silicon dioxide (Fd3̄m, No. 227), CB electrons by r2SCAN + SOC → thermoelectric power at 600 K and a carrier density of 1e+18 cm⁻³ -519 μV K⁻¹, thermoelectric power at 600 K and a carrier density of 1e+19 cm⁻³ -322 μV K⁻¹, thermoelectric power at 600 K and a carrier density of 1e+20 cm⁻³ -143 μV K⁻¹
Cs2NaErF6 (Fm-3m), holes by r2SCAN + SOC (remark: The holes are so heavy that they may hop rather than move in bands, which the calculation assumes) → thermoelectric power at 600 K and a carrier density of 1e+18 cm⁻³ 920 μV K⁻¹, thermoelectric power at 600 K and a carrier density of 1e+19 cm⁻³ 722 μV K⁻¹, thermoelectric power at 600 K and a carrier density of 1e+20 cm⁻³ 523 μV K⁻¹, thermoelectric power at 600 K and a carrier density of 1e+21 cm⁻³ 325 μV K⁻¹
BaInAsO (Pmc2₁, No. 26), holes in the valence band by r2SCAN + SOC (remark: The undoped crystal's own electrons and holes change the coefficient by 10 μV/K or more up to 10¹⁸ per cm³ at 600 K and up to 10¹⁹ at 900 K, and the second set's often at heavier doping and lower temperature too. Those values hang on the gap, and on giving electrons and holes the same relaxation time. r2SCAN usually makes a gap too narrow. HSE06 gives these bands a gap of 1.08 eV) → thermoelectric power at 600 K and a carrier density of 1e+18 cm⁻³ 588 μV K⁻¹, thermoelectric power at 600 K and a carrier density of 1e+19 cm⁻³ 404 μV K⁻¹, thermoelectric power at 600 K and a carrier density of 1e+20 cm⁻³ 214 μV K⁻¹, thermoelectric power at 600 K and a carrier density of 1e+21 cm⁻³ 62 μV K⁻¹
C₉H₉Br₂CuN₂ (C2/m, No. 12), holes in the valence band by HSE06 + SOC (remark: The holes are so heavy that they may hop rather than move in bands, which the calculation assumes) → thermoelectric power at 600 K and a carrier density of 1e+18 cm⁻³ 800 μV K⁻¹, thermoelectric power at 600 K and a carrier density of 1e+19 cm⁻³ 603 μV K⁻¹, thermoelectric power at 600 K and a carrier density of 1e+20 cm⁻³ 405 μV K⁻¹, thermoelectric power at 600 K and a carrier density of 1e+21 cm⁻³ 213 μV K⁻¹
PbIF (P4/nmm), electrons by r2SCAN + SOC → thermoelectric power at 600 K and a carrier density of 1e+18 cm⁻³ -482 μV K⁻¹, thermoelectric power at 600 K and a carrier density of 1e+19 cm⁻³ -287 μV K⁻¹, thermoelectric power at 600 K and a carrier density of 1e+20 cm⁻³ -121 μV K⁻¹, thermoelectric power at 600 K and a carrier density of 1e+21 cm⁻³ -76 μV K⁻¹
Ag₂P₂O₅F₂ (C2/c, No. 15), holes in the valence band by HSE06 + SOC → thermoelectric power at 600 K and a carrier density of 1e+18 cm⁻³ 787 μV K⁻¹, thermoelectric power at 600 K and a carrier density of 1e+19 cm⁻³ 588 μV K⁻¹, thermoelectric power at 600 K and a carrier density of 1e+20 cm⁻³ 390 μV K⁻¹, thermoelectric power at 600 K and a carrier density of 1e+21 cm⁻³ 196 μV K⁻¹
Ba₂Ag₂TeSF₂ (P4mm, No. 99), CB electrons by r2SCAN + SOC → thermoelectric power at 600 K and a carrier density of 1e+18 cm⁻³ -459 μV K⁻¹, thermoelectric power at 600 K and a carrier density of 1e+19 cm⁻³ -265 μV K⁻¹, thermoelectric power at 600 K and a carrier density of 1e+20 cm⁻³ -103 μV K⁻¹
BiInTe2 (R3m), electrons by HSE06 + SOC → thermoelectric power at 600 K and a carrier density of 1e+18 cm⁻³ 14 μV K⁻¹, thermoelectric power at 600 K and a carrier density of 1e+19 cm⁻³ -3 μV K⁻¹, thermoelectric power at 600 K and a carrier density of 1e+20 cm⁻³ -112 μV K⁻¹, thermoelectric power at 600 K and a carrier density of 1e+21 cm⁻³ -75 μV K⁻¹
CdO (P3m1), electrons by HSE06 + SOC → thermoelectric power at 600 K and a carrier density of 1e+18 cm⁻³ -354 μV K⁻¹, thermoelectric power at 600 K and a carrier density of 1e+19 cm⁻³ -172 μV K⁻¹, thermoelectric power at 600 K and a carrier density of 1e+20 cm⁻³ -54 μV K⁻¹
scandium sesquisulfide (C2/m, No. 12), CB electrons by HSE06 + SOC → thermoelectric power at 600 K and a carrier density of 1e+18 cm⁻³ -602 μV K⁻¹, thermoelectric power at 600 K and a carrier density of 1e+19 cm⁻³ -404 μV K⁻¹, thermoelectric power at 600 K and a carrier density of 1e+20 cm⁻³ -216 μV K⁻¹, thermoelectric power at 600 K and a carrier density of 1e+21 cm⁻³ -66 μV K⁻¹
orthorhombic BaZn₂As₂, holes in the valence band by HSE06 + SOC → thermoelectric power at 600 K and a carrier density of 1e+18 cm⁻³ 488 μV K⁻¹, thermoelectric power at 600 K and a carrier density of 1e+19 cm⁻³ 298 μV K⁻¹, thermoelectric power at 600 K and a carrier density of 1e+20 cm⁻³ 149 μV K⁻¹, thermoelectric power at 600 K and a carrier density of 1e+21 cm⁻³ 52 μV K⁻¹
Ga2GeO5 (Pnnm), electrons by r2SCAN + SOC → thermoelectric power at 600 K and a carrier density of 1e+18 cm⁻³ -436 μV K⁻¹, thermoelectric power at 600 K and a carrier density of 1e+19 cm⁻³ -243 μV K⁻¹, thermoelectric power at 600 K and a carrier density of 1e+20 cm⁻³ -87 μV K⁻¹
Ba₃P₆O₆N₈ (P3̄, No. 147), holes in the valence band by r2SCAN + SOC → thermoelectric power at 600 K and a carrier density of 1e+18 cm⁻³ 662 μV K⁻¹, thermoelectric power at 600 K and a carrier density of 1e+19 cm⁻³ 464 μV K⁻¹, thermoelectric power at 600 K and a carrier density of 1e+20 cm⁻³ 265 μV K⁻¹, thermoelectric power at 600 K and a carrier density of 1e+21 cm⁻³ 78 μV K⁻¹
Sc₂GeO₅ (C2/c, No. 15), CB electrons by HSE06 + SOC → thermoelectric power at 600 K and a carrier density of 1e+18 cm⁻³ -534 μV K⁻¹, thermoelectric power at 600 K and a carrier density of 1e+19 cm⁻³ -338 μV K⁻¹, thermoelectric power at 600 K and a carrier density of 1e+20 cm⁻³ -156 μV K⁻¹, thermoelectric power at 600 K and a carrier density of 1e+21 cm⁻³ -45 μV K⁻¹
zircon-type yttrium orthovanadate, CB electrons by r2SCAN + SOC → thermoelectric power at 600 K and a carrier density of 1e+18 cm⁻³ -609 μV K⁻¹, thermoelectric power at 600 K and a carrier density of 1e+19 cm⁻³ -412 μV K⁻¹, thermoelectric power at 600 K and a carrier density of 1e+20 cm⁻³ -221 μV K⁻¹, thermoelectric power at 600 K and a carrier density of 1e+21 cm⁻³ -74 μV K⁻¹
barium samarium niobate (Fm3̄m, No. 225), holes in the valence band by r2SCAN + SOC → thermoelectric power at 600 K and a carrier density of 1e+18 cm⁻³ 839 μV K⁻¹, thermoelectric power at 600 K and a carrier density of 1e+19 cm⁻³ 641 μV K⁻¹, thermoelectric power at 600 K and a carrier density of 1e+20 cm⁻³ 443 μV K⁻¹, thermoelectric power at 600 K and a carrier density of 1e+21 cm⁻³ 248 μV K⁻¹